We ran PBEsol on r2SCAN+rVV10 geometries on a free-standing (101) slab of polar orthorhombic (Pca21) ZrO2 with 12 cation layers (polar axis c, 1×2 cell, with 1 × (O²⁻ added on the positive face and O²⁻ taken off on the negative face) per 74 Å² cell) (remark: not checked against measurements; rough, as the bare film leaves this phase) and found that its energy change from the bare film (per pair of charges put on the faces, negative if favorable) is -1.045 eV.